DFT results

Formula & Symmetry & Case & Theory & Density of states within about 0.2 eV of the Fermi level [states/eV per atom] \\
\hline
orthorhombic Ti$_2$VSi$_3$ & Amm2, no. 38 & external pressure of 8 GPa & mBEEF & 0.507 \\